## Sc2ZrN3 in P-3m1
DFT-PBEsol results
remark: doubtful: two programs disagree under PBEsol
Drude ħω_p (c-axis component): 3.790 eV

## ScGeSb in P4/nmm
DFT-r2SCAN results
remark: doubtful
Drude ħω_p (c-axis component): 3.225 eV

## La2AuCuGe2 in P-6m2
DFT-r2SCAN results
remark: doubtful: two programs disagree under PBEsol
Drude ħω_p (c-axis component): 0.719 eV

## Ti3WIn2 in P4/mmm
DFT-PBEsol results
remark: doubtful
Drude ħω_p (c-axis component): 1.738 eV

## Hf2Si (dihafnium silicide) in P63/mmc
DFT-PBEsol results
remark: doubtful
Drude ħω_p (c-axis component): 3.359 eV

## ZrPtPdZn in I-4m2
DFT-PBEsol results
remark: doubtful: two programs disagree under PBEsol
Drude ħω_p (c-axis component): 1.099 eV
ρ_0 × λ (∥ c): 95.18 10⁻¹⁶ Ω m²

## La2AgZn3 in P-6m2
DFT-PBEsol results
remark: doubtful
Drude ħω_p (c-axis component): 4.009 eV
ρ_0 × λ (∥ c): 12.87 10⁻¹⁶ Ω m²

## YAl2Ge2 in P-3m1
DFT-PBEsol results
remark: doubtful
Drude ħω_p (c-axis component): 1.901 eV
ρ_0 × λ (∥ c): 81.87 10⁻¹⁶ Ω m²

## BaLaZn2Sn2 in P-3m1, in the BaSrZn2Sn2 lattice
DFT-r2SCAN results
remark: doubtful
Drude ħω_p (c-axis component): 0.371 eV
ρ_0 × λ (∥ c): 818.6 10⁻¹⁶ Ω m²

## MoPtNi2 in I4/mmm
DFT-PBEsol results
remark: doubtful
Drude ħω_p (c-axis component): 2.838 eV

## BaPdNiSi in R3m, in the BaPdNiGa lattice
DFT-r2SCAN results
remark: doubtful
Drude ħω_p (c-axis component): 1.313 eV

## V2AlC (vanadium aluminum carbide) in R-3m
DFT-PBEsol results
remark: doubtful
Drude ħω_p (c-axis component): 3.821 eV

## Zr2Cu3Si in R-3m
DFT-PBEsol results
Drude ħω_p (c-axis component): 4.142 eV
orientation-averaged ρλ product: 12.71 10⁻¹⁶ Ω m²
product of resistivity and electron mean free path in the ab plane: 15.60 10⁻¹⁶ Ω m²
ρ_0 × λ (∥ c): 9.283 10⁻¹⁶ Ω m²
Hill-averaged Poisson ratio: 0.287
speed of sound (longitudinal, polycrystalline): 5.762 km s⁻¹

## Y2TiNbSi2 in P-4m2
DFT-PBEsol results
remark: doubtful: the cells may be in different spin or electronic states, so their differences needn't come from the stated change
Drude ħω_p (c-axis component): 2.102 eV

## NbTiZnIn in P4mm
DFT-PBEsol results
remark: doubtful
Drude ħω_p (c-axis component): 2.226 eV

## MgLaRhGe2 in I-4m2
DFT-r2SCAN results
remark: doubtful
Drude ħω_p (c-axis component): 3.177 eV

## Ti2MoCu in P4/mmm
DFT-PBEsol results
remark: doubtful
Drude ħω_p (c-axis component): 4.619 eV

## Ba2Mg in I4/mmm, in the Ba2Al lattice
DFT-PBEsol results
remark: doubtful
Drude ħω_p (c-axis component): 2.558 eV

## HfTiSn2 in P4/mmm
DFT-PBEsol results
remark: doubtful
Drude ħω_p (c-axis component): 4.248 eV

## Nb2In in I4/mmm
DFT-PBEsol results
remark: doubtful
Drude ħω_p (c-axis component): 2.353 eV

## Ti2Mo2Cu in I4/mmm
DFT-r2SCAN results
remark: doubtful
Drude ħω_p (c-axis component): 3.263 eV
ρ_0 × λ (∥ c): 16.36 10⁻¹⁶ Ω m²

## MoCuPt in I4mm
DFT-r2SCAN results
remark: doubtful
Drude ħω_p (c-axis component): 4.123 eV

## Sr3CaMg2 in P4/mmm, in the Ba3CaMg2 lattice
DFT-r2SCAN results
remark: doubtful
Drude ħω_p (c-axis component): 3.565 eV

## La3Ge in I4/mmm
DFT-r2SCAN results
remark: doubtful
Drude ħω_p (c-axis component): 4.400 eV

## SrAu2Sn in R-3m
DFT-PBEsol results
remark: doubtful
Drude ħω_p (c-axis component): 2.793 eV
ρ_0 × λ (∥ c): 42.43 10⁻¹⁶ Ω m²

## AlZr2Au3 in P4/mmm, on the lattice of MgZr2Au3
DFT-r2SCAN results
remark: doubtful
Drude ħω_p (c-axis component): 4.697 eV

## MoRhAl in I4mm
DFT-PBEsol results
Drude ħω_p (c-axis component): 2.655 eV
orientation-averaged ρλ product: 15.30 10⁻¹⁶ Ω m²
product of resistivity and electron mean free path in the ab plane: 12.43 10⁻¹⁶ Ω m²
ρ_0 × λ (∥ c): 28.44 10⁻¹⁶ Ω m²
Hill-averaged Poisson ratio: 0.276
speed of sound (longitudinal, polycrystalline): 6.587 km s⁻¹

## TaAgAl2 in P4/mmm
DFT-r2SCAN results
remark: doubtful
Drude ħω_p (c-axis component): 4.088 eV

## LuZnGa3 in I4mm, on the lattice of LaZnGa3
DFT-r2SCAN results
remark: doubtful
Drude ħω_p (c-axis component): 3.743 eV

## Hf2PdSb3 in P-4m2
DFT-r2SCAN results
remark: doubtful
Drude ħω_p (c-axis component): 1.498 eV
ρ_0 × λ (∥ c): 76.29 10⁻¹⁶ Ω m²

## La2NiSi in R3m
DFT-r2SCAN results
remark: doubtful
Drude ħω_p (c-axis component): 2.263 eV
ρ_0 × λ (∥ c): 34.35 10⁻¹⁶ Ω m²

## WPtRh in I4mm
DFT-PBEsol results
remark: doubtful
Drude ħω_p (c-axis component): 3.502 eV